1. orthorhombic Ba2AgSb3 [Fmmm, No. 69], 121Sb Mössbauer spectrum: r²SCAN+rVV10 mean isomer shift δ with respect to InSb -0.53 mm/s
2. trigonal In4Sb2S9 [P-3c1, No. 165]: DFT (r2SCAN) bulk-to-shear modulus ratio 3.07, v_l 4.84 km s⁻¹, sound velocity v_T (shear mode) 2.30 km s⁻¹, mean sound velocity v_m 2.59 km s⁻¹, Debye temperature θ_D 270 K, κ_L,min 0.64 W/mK
3. rhombohedral BaY3(BO3)4 [R32, No. 155]: DFT (r2SCAN) Ba 5p electron count per atom (filled states) 5.9, band center ε_5p − E_F of occupied Ba states -10.20 eV, Y 4d electron count per atom (filled states) 1.1, band center ε_4d − E_F of occupied Y states -3.10 eV, B 2p electron count per atom (filled states) 1.0, band center ε_2p − E_F of occupied B states -4.12 eV
4. orthorhombic Y5O4F7 [Aea2, No. 41]: DFT (r2SCAN) m_e* along c 1.8 m0, electron effective mass along the a axis 2.1 m0, effective mass of electrons along the crystallographic b axis 4.0 m0